[r²SCAN+rVV10] ZrO2:Sr (Pca2₁, 3.12% cation-site substitution, 1.56% of O sites vacant for charge balance), clamped to the polar phase's (111) plane at +3% biaxial strain, in its own lowest orientation, one quasi-random Zr31SrO63 cell: mean Bader charge of Sr = 1.59 e, mean Bader charge of Zr = 2.69 e, mean Bader charge of O = -1.35 e
[r²SCAN+rVV10] Sr-doped monoclinic Hf0.5Zr0.5O2 (P21/c) with Sr on 3.12% of cation sites and charge-compensating vacancies on 1.56% of O sites, clamped to the polar phase's (001) plane at -3% biaxial strain, in its own lowest orientation, one quasi-random Zr16Hf15SrO63 cell: mean Bader charge of Sr = 1.58 e, mean Bader charge of Hf = 2.71 e, mean Bader charge of Zr = 2.67 e, mean Bader charge of O = -1.35 e